Computed values

Formula, System, Functional, Remark, ¹⁷O quadrupole coupling C_Q (eQV_zz/h) [MHz]
underdense amorphous InGaZnO4 of density 5.53 g/cm³, "O atom (bonded to 3 In and 1 Ga; 2.68 Å from the defect) at interstitial H (charge -1; as H on metal; nearest metals In at 2.0 Å, In at 2.0 Å, Zn at 2.4 Å, Zn at 2.9 Å and In at 3.1 Å)", HSE06 on r2SCAN geometries, such values missed their lab check; a learned potential made the glass; usually not the lowest form at this charge, -2.40